Simulation summary

We ran r2SCAN+rVV10 on CdGa$_{2}$SnAs$_{4}$ in I$\bar{4}$2m and found that its energy of formation is -0.29 eV per atom.

When CaInP in P4/nmm is calculated with r2SCAN+rVV10, the energy of formation is -0.88 eV per atom.

When BaMnPF in P4/nmm is calculated with HSE06 hybrid DFT, the theoretical band gap is 1.99 eV.

We ran r2SCAN meta-GGA on Ni$_{7}$Ge$_{4}$ in Imm2 and found that its energy of formation is -0.24 eV per atom.